Simulation summary

- stannite Cu2ZnGeS4 in I-42m, W substituting for Zn, 1 in 4: r2SCAN lattice constant a 5.342 Å, lattice constant c 10.58 Å, mean distance from the doped site to its 4 nearest neighbours 2.274 Å, change in volume per atom 1.908 %
- Ta2Pt4Ni3, (001)-oriented slab, ≈8-Å-thick layer with the outermost Ni substituted by Pd, indices in the ordered crystal's lattice basis: PBEsol+SOC work function 4.71 eV
- CaTlSCl in #160, nanosheet, 1 layer thick: r2SCAN+rVV10 mean electron mass 0.90 electron masses
- Heusler TaCo2Ga: LDA density of states within about 0.2 eV of the Fermi level 0.905 states/eV per atom, mean Fermi velocity 2.144 10⁵ m/s, spin polarisation near the Fermi level -10.59 %, largest spin moment on one atom 0.670 μB
- AlSb (aluminium antimonide) in #136, (101) surface plane, t_film = 11.3 Å: HISS+SOC calculated band gap 1.44 eV [measured: bulk AlSb (sphalerite, F-43m): band gap = 1.58 eV (300 K, indirect)]
- SrHfV2O8 in P-3m1, neutral O vacancy (1-fold site), 36-atom cell: r2SCAN+D3(BJ)-ATM calculated widest gap near the Fermi level 1.804 eV, calculated gap between filled and empty levels 0.000 eV
- (100) BaCo2B2 surface in #139, t_film = 12.6 Å: HSE06 density of states within about 0.2 eV of the Fermi level 0.294 states/eV per atom
- TiNb2Ga4 in I4/mmm, neutral Ga vacancy, 28-atom cell: r2SCAN mean outward shift of the defect site's first shell of neighbours -0.063 Å, largest shift of a host atom 0.120 Å